At the DFT (r2SCAN) level, cubic La6UN8 (Fm-3m) shows a shear modulus μ of 64 GPa and a tensile modulus of 165 GPa.
According to DFT (r2SCAN), a monoclinic Al3F11(001) slab (P21/c) (remark: may be polar) has a γ_surf of 2.73 J/m^2.